Computed values

With PBEsol + non-self-consistent spin-orbit coupling on rescaled r2SCAN geometries, we obtain for a freestanding 1.19 nm (111) film of Au [#225] ([10-1] transport, 5 ML slab, 300 K) (remark: not checked against measurements) a ballistic conductance normalised to width of 14.3 G₀/nm, a ballistic conductance per unit area of 0.943 ×10¹⁵ S/m², a ratio of ballistic conductance per cross-sectional area to that of the bulk of 1.03 and a relative conductivity σ/σ_bulk (constant-τ approximation, same τ for both) of 0.968.

Calculations on a freestanding 1.8 nm (111) film of AlRh [#221] (thickness 21 atomic layers, two Al-terminated surfaces, T = 300 K, I ∥ [10-1]) with PBEsol + non-self-consistent spin-orbit coupling on rescaled r2SCAN geometries (remark: not checked against measurements) yield a ballistic conductance per unit width at E − E_F = -0.2 eV of 9.94 G₀/nm, a ballistic conductance per unit width at E − E_F = -0.1 eV of 10.2 G₀/nm, a ballistic conductance per unit width at E − E_F = +0.1 eV of 10.2 G₀/nm and a ballistic conductance per unit width at E − E_F = +0.2 eV of 9.05 G₀/nm.

With PBEsol + non-self-consistent spin-orbit coupling on rescaled r2SCAN geometries, we obtain for a freestanding 2.33 nm (110) film of AlIr [#221] ([1-10] transport, 11 ML slab, 300 K) (remark: not checked against measurements) a ballistic conductance per unit width at E − E_F = -0.2 eV of 8.02 G₀/nm, a ballistic conductance per unit width at E − E_F = -0.1 eV of 7.42 G₀/nm, a ballistic conductance per unit width at E − E_F = +0.1 eV of 7.18 G₀/nm and a ballistic conductance per unit width at E − E_F = +0.2 eV of 8.30 G₀/nm.

Calculations on a freestanding 1.24 nm (111) film of Cu [#225] ([10-1] transport, 6 ML slab, 300 K) with PBEsol on rescaled r2SCAN geometries (remark: not checked against measurements) yield a ballistic conductance normalised to width of 19.4 G₀/nm, a ballistic conductance per unit area of 1.22 ×10¹⁵ S/m², a ratio of ballistic conductance per cross-sectional area to that of the bulk of 1.03 and a relative conductivity σ/σ_bulk (constant-τ approximation, same τ for both) of 0.984.

With PBEsol on rescaled r2SCAN geometries, we obtain for a free-standing 0.62 nm thick (001) film of Ru2Si [Pnma] (10 atomic layers, both faces Si-terminated and cut 0.24 Å above the next Ru layer, 300 K, current along [010]) (remark: not checked against measurements) a ballistic conductance per unit width at E − E_F = -0.2 eV of 5.82 G₀/nm, a ballistic conductance per unit width at E − E_F = -0.1 eV of 4.84 G₀/nm, a ballistic conductance per unit width at E − E_F = +0.1 eV of 6.28 G₀/nm and a ballistic conductance per unit width at E − E_F = +0.2 eV of 6.72 G₀/nm.

Calculations on a free-standing 1.37 nm thick (100) film of ZrN [Fm-3m] (6 atomic layers, 300 K, current along [001]) with PBEsol + non-self-consistent spin-orbit coupling on rescaled r2SCAN geometries (remark: not checked against measurements) yield a ballistic conductance normalised to width of 15.2 G₀/nm, a ballistic conductance per unit area of 0.861 ×10¹⁵ S/m², a ratio of ballistic conductance per cross-sectional area to that of the bulk of 0.818 and a relative conductivity σ/σ_bulk (constant-τ approximation, same τ for both) of 0.761.

With PBEsol + non-self-consistent spin-orbit coupling on rescaled r2SCAN geometries, we obtain for a freestanding 1.19 nm (001) film of PtSi [#62] ([100] transport at 300 K, 16 atomic layers, two Si-terminated surfaces with an as-cut outer Si–Pt interlayer distance of 0.66 Å) (remark: not checked against measurements) a ballistic conductance per unit width at E − E_F = -0.2 eV of 4.82 G₀/nm, a ballistic conductance per unit width at E − E_F = -0.1 eV of 4.49 G₀/nm, a ballistic conductance per unit width at E − E_F = +0.1 eV of 4.52 G₀/nm and a ballistic conductance per unit width at E − E_F = +0.2 eV of 5.78 G₀/nm.

With r2SCAN, we obtain for a free-standing 1.11 nm thick (111) film of Ir [Fm-3m] (5 atomic layers, with 7.8 H atoms/nm² adsorbed in an ordered layer on the top face, 300 K, current along [10-1]) (remark: not checked against measurements) a ballistic conductance normalised to width of 20.9 G₀/nm, a ballistic conductance per unit area of 1.45 ×10¹⁵ S/m², a ratio of ballistic conductance per cross-sectional area to that of the bulk of 0.725 and a relative conductivity σ/σ_bulk (constant-τ approximation, same τ for both) of 0.524.

With r2SCAN, we obtain for a freestanding 1.04 nm (100) film of AlRu [#221] (7 atomic layers thick, Al-terminated top and bottom, top side covered with 5.6 ordered N adatoms per nm², current in the [010] direction at 300 K) (remark: not checked against measurements) a ballistic conductance normalised to width of 7.56 G₀/nm, a ballistic conductance per unit area of 0.561 ×10¹⁵ S/m², a ratio of ballistic conductance per cross-sectional area to that of the bulk of 0.443, a relative conductivity σ/σ_bulk (constant-τ approximation, same τ for both) of 0.477 and a fraction of the adsorbate-free film's ballistic conductance along the same lattice direction of 0.742.

With RPBE on rescaled r2SCAN geometries, we obtain for a freestanding 0.64 nm (001) film of Al3Ti [#139] (D022 structure, 3 atomic layers, both faces Al-terminated, 300 K, current along [010]) (remark: not checked against measurements) a ballistic conductance per unit width at E − E_F = -0.2 eV of 3.06 G₀/nm, a ballistic conductance per unit width at E − E_F = -0.1 eV of 3.51 G₀/nm, a ballistic conductance per unit width at E − E_F = +0.1 eV of 5.92 G₀/nm and a ballistic conductance per unit width at E − E_F = +0.2 eV of 5.82 G₀/nm.

Calculations on a freestanding 0.59 nm (101) film of MoSi2 [#139] (6 atomic planes, both sides ending in Si 0.99 Å above the adjacent Mo plane as cut, ordered F overlayer adsorbed on the upper side at 7.4 atoms nm⁻², current in the [1-1-1] direction at 300 K) with r2SCAN (remark: not checked against measurements) yield a ballistic conductance per unit width at E − E_F = -0.2 eV of 2.23 G₀/nm, a ballistic conductance per unit width at E − E_F = -0.1 eV of 2.61 G₀/nm, a ballistic conductance per unit width at E − E_F = +0.1 eV of 2.78 G₀/nm and a ballistic conductance per unit width at E − E_F = +0.2 eV of 2.43 G₀/nm.

Calculations on a freestanding 3.09 nm (10-10) film of Os [#194] (26-atomic-layer slab, Os termination on both sides, each cut 0.79 Å above the adjacent layer, 300 K, current ∥ [0001]) with RPBE on rescaled r2SCAN geometries (remark: not checked against measurements; functionals differ widely on its moments) yield a ballistic conductance per unit width at E − E_F = -0.2 eV of 43.8 G₀/nm, a ballistic conductance per unit width at E − E_F = -0.1 eV of 42.8 G₀/nm, a ballistic conductance per unit width at E − E_F = +0.1 eV of 40.2 G₀/nm and a ballistic conductance per unit width at E − E_F = +0.2 eV of 41.2 G₀/nm.

With RPBE on rescaled r2SCAN geometries, we obtain for a freestanding 0.73 nm (100) film of RuSi [#221] (thickness 5 atomic layers, two Si-terminated surfaces, T = 300 K, I ∥ [011]) (remark: not checked against measurements) a ballistic conductance normalised to width of 7.83 G₀/nm, a ballistic conductance per unit area of 0.823 ×10¹⁵ S/m², a ratio of ballistic conductance per cross-sectional area to that of the bulk of 1.87, a relative conductivity σ/σ_bulk (constant-τ approximation, same τ for both) of 0.835 and a majority-spin ballistic conductance fraction G_maj/(G_maj + G_min) of 45 %.

Calculations on a freestanding 3.07 nm (111) film of Al3Sc [#221] (13 layers of atoms, upper face decorated with ordered hydrogen adatoms (3.5 nm⁻²), J ∥ [1-21], T = 300 K) with r2SCAN (remark: not checked against measurements) yield a ballistic conductance per unit width at E − E_F = -0.2 eV of 14.8 G₀/nm, a ballistic conductance per unit width at E − E_F = -0.1 eV of 13.5 G₀/nm, a ballistic conductance per unit width at E − E_F = +0.1 eV of 14.7 G₀/nm and a ballistic conductance per unit width at E − E_F = +0.2 eV of 13.9 G₀/nm.

Calculations on a freestanding 0.68 nm (112) film of AsNb [#109] ([11-1] transport at 300 K, 6 atomic planes, top and bottom surfaces differ, upper one terminated by Nb) with PBEsol on rescaled r2SCAN geometries (remark: not checked against measurements; functionals differ widely on its moments) yield a ballistic conductance per unit width at E − E_F = -0.2 eV of 1.85 G₀/nm, a ballistic conductance per unit width at E − E_F = -0.1 eV of 2.62 G₀/nm, a ballistic conductance per unit width at E − E_F = +0.1 eV of 3.47 G₀/nm and a ballistic conductance per unit width at E − E_F = +0.2 eV of 2.32 G₀/nm.

Calculations on a freestanding 1.19 nm (101) film of Si2W [#139] ([010] transport at 300 K, 12 atomic layers, two Si-terminated surfaces with an as-cut outer Si–W interlayer distance of 0.99 Å) with PBEsol + non-self-consistent spin-orbit coupling on rescaled r2SCAN geometries (remark: not checked against measurements) yield a ballistic conductance per unit width at E − E_F = -0.2 eV of 9.11 G₀/nm, a ballistic conductance per unit width at E − E_F = -0.1 eV of 8.43 G₀/nm, a ballistic conductance per unit width at E − E_F = +0.1 eV of 6.56 G₀/nm and a ballistic conductance per unit width at E − E_F = +0.2 eV of 5.11 G₀/nm.